We ran PET-OMat-S (machine-learned potential) on Au4MnHf [C2/m] ([010]–[100] shear strain: +3%) (remark: without LO-TO splitting) and found that its top optical phonon is 181 cm-1. When CsY2TlSe4 [P-6m2] is calculated with r2SCAN, the mean electron mass is 0.69 m_e.